Q: What does hybrid DFT (HSE06) give for tetragonal AgGaGeSe<sub>4</sub> (space group I-4, tetragonal) (remark: without LO-TO splitting)?
A: The ω<sub>max</sub>(Γ) is 281 cm-1.

Task: estimate the HLE16 result for orthorhombic CsK<sub>2</sub>LiCl<sub>4</sub> (space group Cmmm, orthorhombic) (remark: doubtful).
Answer: direction-averaged hole mass m<sub>h</sub> (harmonic mean) 2.901 m0